Hf3SSe3Te2 (Cm), sheet, 1 layer
functional: PBE+D3(BJ)
DOS within ~0.2 eV of E$_F$: 0.161 states/eV per atom

RhNiAs (P4/nmm)
functional: DFT-PBEsol
DOS within ~0.2 eV of E$_F$: 0.162 states/eV per atom

Hf$_3$C$_2$N (Immm)
functional: AM05
DOS within ~0.2 eV of E$_F$: 0.180 states/eV per atom

TaWN$_2$ (100) (Imm2), film 7.2 angstroms in thickness
functional: DFT-r2SCAN
DOS within ~0.2 eV of E$_F$: 0.453 states/eV per atom

LiFeP (P4/nmm), (100) surface, 3.7 Å film
functional: DFT-PBEsol
remark: doubtful
DOS within ~0.2 eV of E$_F$: 1.031 states/eV per atom

CoNiB$_2$ (Amm2)
functional: DFT-PBE
DOS within ~0.2 eV of E$_F$: 0.528 states/eV per atom
⟨v$_F$⟩: 3.220 10⁵ m/s

Mo$_2$AsP (010) (Pmc2$_1$), film 12.8 angstroms in thickness
functional: DFT-PBE
DOS within ~0.2 eV of E$_F$: 0.629 states/eV per atom

perovskite LaTiO$_3$ (001) (Pnma), film 5.5 angstroms in thickness
functional: DFT-PBE
DOS within ~0.2 eV of E$_F$: 0.535 states/eV per atom